DFT results

At the vdW-DF-cx level, the (110) surface of InCu3O2 [Cmce] (4.6 Å film) shows an ionization energy of 4.5 eV.
At the r²SCAN level, the (10-10) surface of γ-MnSe (slab thickness = 10.8 Å) (remark: not the ground state) shows an ionization energy of 4.8 eV.
At the mBEEF level, a (100) thin film of Ba2SrS3 (~11 Å thick ({110} of the parent cubic lattice)) shows an ionization energy of 4.1 eV.
According to r²SCAN, the (001) surface of Ca2LaSbO6 [#14] (slab thickness = 4.1 Å) has an ionization energy of 3.9 eV.
At the HSE06 level, the (001) surface of Sc2MoO6 [#136] (slab thickness = 9.3 Å) shows an ionization energy of 5.4 eV.
At the PBEsol level, the (010) surface of Ba2InPbP [#11] (slab thickness = 4.7 Å) shows an ionization energy of 2.6 eV.
At the PBEsol level, the (001) surface of Cd2CuP2O8 [#2] (slab thickness = 13.0 Å) shows an ionization energy of 6.3 eV.
According to HSE12, the (11-20) surface of KAcSeTe [#160] (slab thickness = 9.3 Å) has an ionization energy of 5.0 eV.
According to r²SCAN, the (110) surface of La2AgP2O [#12] (slab thickness = 12.1 Å) has an ionization energy of 3.1 eV.
At the rVV10 level, an atomically thin sheet of MgMn2Cl6 [#12] (1 monolayer) (remark: not the ground state) shows an ionization energy of 6.5 eV.
At the LDA level, the (110) surface of Li2BrI [#122] (slab thickness = 10.7 Å) shows an ionization energy of 6.8 eV.
At the HSE06+D3(BJ) level, an atomically thin sheet of Mo2VSe5Te [#8] (1 monolayer) (remark: doubtful) shows an ionization energy of 5.8 eV.
According to PBEsol, the (11-20) surface of Ca2MgO3 [#164] (slab thickness = 9.7 Å) has an ionization energy of 3.9 eV.
At the MGGAC level, a (110) thin film of SrCaMgP2 (thickness ≈ 8 Å, indices referred to the ordered cell) shows an ionization energy of 3.2 eV.
According to HSEsol, the (100) surface of CsRbSb2S4 [C2] (15.8 Å film) has an ionization energy of 4.8 eV.
According to r²SCAN, the (11-20) surface of BaSrTe2 [R3m] (7.0 Å film) has an ionization energy of 4.2 eV.